an O vacancy near the interface of SiO2 on Si0.75Ge0.25(110) strained to Si, 5.1 Å into the amorphous SiO2 from interface 1, at a site bonded to 2 Si
functional: HISS
remark: one site in one model; the carrier is trapped on other atoms nearby; its rebonding leaves an atom further out short of a bond; the defect moves or rebonds away from this site; not converged with the cell's size; the same calculation in HSE06 missed its lab check
effective electron correlation energy, U_eff, of the defect in charge state +1: -1.23 eV